First-principles data

With ωB97M-V/SMD//B3LYP-D4 with no outer waters, we obtain for [Zr(C9H6NO)(OH)3(H2O)]⁰(aq) (distorted octahedral, singlet, ligand bound by 1 phenolic O and 1 ring N; ligand, in any protonation state: 8-hydroxyquinolinate) an intrinsic atomic orbital charge on Zr of 1.69 e, an intrinsic atomic orbital charge on the 8-hydroxyquinolinate ligand of -0.42 e, an intrinsic atomic orbital charge on the water ligand of 0.16 e, a mean intrinsic atomic orbital charge per hydroxide ligand of -0.47 e and an intrinsic atomic orbital charge on the most positive H of 0.435 e.